Task: estimate the r2SCAN result for MgNiAl₅ (Cmc2₁).
Answer: energy of formation -0.12 eV/atom

Task: estimate the r2SCAN+rVV10 result for Cr2As (P4/nmm).
Answer: energy of formation -0.20 eV/atom